Simulation summary

amorphous oxide with a metal composition of In:Ga:Zn = 2:1:3, O atom (bonded to 1 In, 1 Ga and 2 Zn; 2.46 Å from the defect) at an O vacancy with one H 2.6 Å away (charge -1; as H on metal; the missing O was bonded to 3 In and 1 Zn; the metals nearest to the vacant site are In at 1.8 Å, Zn at 2.3 Å, In at 2.3 Å, In at 2.6 Å and Zn at 2.8 Å) / r²SCAN (remark: not checked against measurements; a learned potential made the glass; it may ionize in a larger cell; metals trap two of the electrons, and in HSE06 such forms are almost never as stable as charge +1; without the cell's charged background, about 0.2 eV higher per unit of positive charge; with the core hole its sign may differ) / initial-state O 1s core-level binding energy shift relative to the O average in the defect-free film 0.36 eV / ΔE_B(O 1s, initial state) with respect to the same site in the defect-free cell -0.28 eV
β-Ga2O3 (C2/m) with Mn on 4.17% of the Ga sites (1.6×10²¹ cm⁻³), periodic array of neutral dopants, site beside 6 O, at the undoped r2SCAN lattice, site symmetry m, no spin-orbit coupling / LAK on r2SCAN geometries (remark: not checked against measurements; another form is close in energy, and other methods may prefer it; other states lie between the host-like edges) / computed gap between occupied and unoccupied bands of the doped supercell at the sampled k-points 0.927 eV
RuO2 (P42/mnm), S migration by the interstitial mechanism, at the highest saddle for diffusion in three dimensions, S next to 3 O, host Ru displaced off the lattice sites / r²SCAN (remark: run without spin, though r2SCAN would give the crystal moments) / q_Bader(S) 1.41 e / V_Bader(S) 9.7 Å^3
monoclinic ZrO₂, Tc substitutional on Zr, total magnetization (μB): 3 for q = 0, 2 for q = -1 / r²SCAN (remark: the host also self-traps holes; such barriers missed their lab check, and real ones can be far lower) / classical hole-capture energy barrier from the crossing of the configuration-coordinate curves, initial charge -1 2.34 eV / Marcus-theory energy barrier to hole capture, initial charge -1 2.43 eV
Se at the coincidence interface of Cu(111) with N-terminated TiN(111), one solute atom per 0.66 nm², matched at 4:3 surface cells, rotated by 30°, TiN strained by -2.4% and -2.4% / RPBE (remark: the same calculation in r2SCAN missed its lab check; an idealized interface, with no sites tried inside the TiN) / ΔW_sep per solute atom (Rice-Wang), solute on the Cu fracture surface, negative for embrittlement -2.11 eV
InAl₃As₄ (No. 215), Sr substitutional on Al, ordered alloy / HSE06 (remark: a further charge may be stable; not checked against measurements) / maximum stable charge state 0.00 e / lowest stable charge state -1 e
single Ag adatom on 1.5%-biaxially-tensile-strained graphene / rev-vdW-DF2 (remark: the same calculation in r2SCAN+rVV10 missed its lab check on metal adatoms) / adatom binding energy relative to the free atom (negative = bound) -0.182 eV
HfZrO4 (Pc), F on O's site next to Sc on Hf's site, polar orthorhombic phase, Hf and Zr in alternate (001) planes, charge -1, spin 1/2, on the O site with 2 Hf and 1 Zr at a mean 2.11 Å, about C1 symmetry, nucleus: Zr with 6 O at 2.08 to 2.27 Å and 1 F at 2.34 Å, with the most spin / DD-PBE0 on HSE06 geometries (remark: not checked against measurements; the sign means little, as η is near 1) / quadrupole interaction constant eQV_zz/h for zirconium-91 -40.3 MHz
amorphous phase of GeSe, reaction Ge-Se + HF → Ge-F + H-Se of one molecule with one Ge-Se bond, one typical site, bond length 2.4 Å, attacked Ge bound to 2 Se and 2 Ge, leaving Se bound to 2 Ge with a bond angle of 96° / PBE0-D3(BJ) on r2SCAN+rVV10 geometries (remark: a learned potential made the glass; the attacked bond doesn't fully break) / computed HOMO–LUMO gap of the transition-state cell at Γ 1.88 eV / computed zone-centre energy gap of the cell at the product geometry 1.95 eV
the aqueous cleavage of the Ga-Sb bond of GaCl2(H2O)-SbH2 (a cluster model of GaSb) by H3PO4, 3 further explicit waters, etchant at 1 mol/L, a path on which the metal first binds the new group / ωB97M-V/C-PCM//B3LYP-D4 (remark: this method missed its lab check; the metal has fewer neighbors than in many solids, so may react far more easily than its film; the metal may hold too few waters; ωB97M-V's barriers on metals are below measured ones) / ΔG‡ at 25 °C (maximum rise in G from the reactants or any prior minimum) 103.9 kJ mol⁻¹ / common logarithm of the transition-state theory (TST) rate per bond per second in 1 molar etchant at 25 °C -5.4
amorphous gallium zinc oxide with an atomic Ga:Zn ratio of 2:1, O atom (of those within 4 Å) whose 1s level changes most at an O vacancy holding one H (charge +1) / LAK on r2SCAN geometries (remark: such values missed their lab check; a learned potential made the glass; some sites include a lasting rearrangement of the glass) / ⟨abs(C_Q)⟩ of ¹⁷O over 8 sites bonded to 3 Ga 5.32 MHz / average absolute ¹⁷O quadrupole coupling constant C_Q for the 4 sites where O is bonded to 1 Ga and 2 Zn 4.73 MHz
rhombohedral LaAlO3 (R-3c), Ca on La's site, charge -1, atom: O with 2 Al at 1.89 Å, 1 Ca at 2.50 Å and 3 La at 2.65 to 2.86 Å, 2.5 Å from the defect / r²SCAN / net Bader charge on O in the ground state -1.58 e / Δq_Bader(O) relative to the pristine bulk -0.03 e
N₂H₄ on Ir(111) in the presence of preadsorbed acac (1.9 ligands/nm²), 1.61 nm² cell, acac: acetylacetonate / r2SCAN+rVV10//rev-vdW-DF2 (remark: the same calculation in rev-vdW-DF2 missed its lab check on clean surfaces) / ΔE_ads (negative for stable adsorption) -1.81 eV
alpha-Al₂O₃, Ta substitutional on Al, charge -3, spin 1/2, about C1 symmetry, nucleus: O with 3 Al at 1.75 to 1.89 Å and 1 Ta at 2.10 Å, 2.1 Å from the atom with the most spin / HSE06 (remark: this charge is never the stable one) / Fermi contact hyperfine coupling a_iso of ¹⁷O -1.05 MHz / axial component of the ¹⁷O hyperfine tensor, (A∥ − A_iso)/2 -7.54 MHz / e²qQ/h for ¹⁷O 2.61 MHz / η_Q 0.30 / spin density integrated over the atom's Voronoi cell 0.065 electrons / PAW-sphere p spin population of the atom 0.026 electrons
4L GaSe (AbbA/CaaC/AccA/CaaC), stacking notation starts at the bottom, capitals mark anions / LDA (remark: not checked against measurements) / computed band gap E_g 1.22 eV
bare GaAs(110) surface, intact adsorbed HNMe2, adsorbate coverage of 0.74 per nm² / r2SCAN on r2SCAN+rVV10 geometries / vacuum-level shift upon adsorption (vs. the adsorbate-free surface) -0.70 eV
Si(111):F (one F atop each top-layer Si atom) at an added F coverage of 10.4 per nm², reaction HF(g) → F(surface) + 1/2 H2(g), 1.15 nm² supercell / rev-vdW-DF2//r2SCAN+rVV10 (remark: r2SCAN+rVV10 missed its lab check on metals; a rebuilt layer, which a real surface needn't reach) / average reaction energy from zero to this coverage -1.13 eV
clean Mo(110), band of the Mo-C stretch of C bonded to three Mo, O and W (mixed with the skeletal bend at C bonded to O and W; skeletal bend at W bonded to five C and four Mo; the higher in wavenumber of 2 such; one mode per cell) at the reacting site after the step W(CO)6 → W(CO)5* + CO*, 1.1 nm² surface cell / rev-vdW-DF2 (remark: not checked against measurements; the product may have lower forms) / out-of-plane IR intensity per cell 0.1 km/mol
gaseous CClBrI2, name: bromochlorodiiodomethane / G0W0@ωB97X-D3(BJ)//ωB97X-D3(BJ) / binding energy of occupied level 1 counted down from the HOMO, degenerate levels counted once 9.6 eV / binding energy of occupied level 2 counted down from the HOMO, degenerate levels counted once 9.9 eV / binding energy of occupied level 3 counted down from the HOMO, degenerate levels counted once 10.1 eV / binding energy of occupied level 4 counted down from the HOMO, degenerate levels counted once 10.6 eV / binding energy of occupied level 5 counted down from the HOMO, degenerate levels counted once 10.8 eV / binding energy of occupied level 6 counted down from the HOMO, degenerate levels counted once 11.2 eV
gas-phase reaction HfH₂F₂ + H₂ → HfH₃F + HF / collision-limit rate theory on PW6B95-D3(BJ)//ωB97X-D3(BJ) (remark: the same calculation in ωB97M-V missed its lab check on rates; no saddle was found, and the real rate may be far lower) / log10 of an upper limit on the rate constant (cm³ molecule⁻¹ s⁻¹) at 100 °C in the high-pressure limit -41.0 / log10 of an upper limit on the rate constant (cm³ molecule⁻¹ s⁻¹) at 200 °C in the high-pressure limit -34.1 / log10 of an upper limit on the rate constant (cm³ molecule⁻¹ s⁻¹) at 300 °C in the high-pressure limit -29.6 / log10 of an upper limit on the rate constant (cm³ molecule⁻¹ s⁻¹) at 400 °C in the high-pressure limit -26.4
β-Si₃N₄(0001) surface with 6.0 NH₂/nm² and 6.0 NH/nm², reaction N-SiHCl2* + NH3 → N-SiHCl(NH2)* + HCl (co-reactant's ligand exchange; following N-H* + SiHCl3 → N-SiHCl2* + HCl; the grafted Si is bonded to one NH of the surface), 1.50 nm² supercell / RPBE//r2SCAN+rVV10 (remark: r2SCAN+rVV10 missed its lab check on barriers) / E_a, largest rise from a local minimum to a saddle point 0.32 eV / transition state energy with respect to the isolated reactants 0.58 eV
nitrogen vacancy with an added hydrogen atom near the interface of Al₂SiO₅ deposited on GaN(0001), 1.5 Å into the GaN from its (0001) gallium-face interface with Al₂SiO₅ (interface 1) / HSE06 (remark: one site in one model; the passivant doesn't stay bonded at the defect; not checked against measurements) / E_b (positive = bound) vs. H_i at 5.1 Å depth in GaN, E_F = E_CBM of GaN 1.74 eV
heterostructure of Al₂O₃ on 4H-SiC with (0001) substrate orientation, Al atom (bonded to 2 O at 1.77 to 1.79 Å, 1 C at 1.97 Å and 1 Al at 2.59 Å; 2.0 Å from the defect's centre; 1.1 Å into the amorphous Al2O3 from the interface at the C face (000-1) of 4H-SiC) at an O vacancy (charge -1; spin moment 1 μB; 1.8 Å into the amorphous Al2O3 from the interface at the C face (000-1) of 4H-SiC) in a stack / HSE06 ΔSCF (remark: atoms' shifts narrowly missed their lab check; one small model of the interface; the mean of any spin-split line; the frozen core made Al's shifts 12% off in test molecules) / E_B − ⟨E_B⟩ for Al 2p (average taken inside the amorphous Al₂O₃ without the defect) -2.05 eV
shorted metal-ferroelectric-metal structure of Pca2_1 Hf₀.₅Zr₀.₅O₂(001) with Ti-terminated TiN(111) as top and bottom electrodes, 8-cation-plane film, ordered alloy, TiN (rock salt) strained in-plane to the film, abrupt interfaces, single domain, P referenced to cubic fluorite, top interface short of 1/2 O per outermost cation, P pointing away from the top interface / RPBE on r2SCAN+rVV10 geometries (remark: the same calculation in HSE06 missed its lab check; the film became distorted at an interface) / electron barrier Φ_e at the interface with positive bound polarization charge 0.35 eV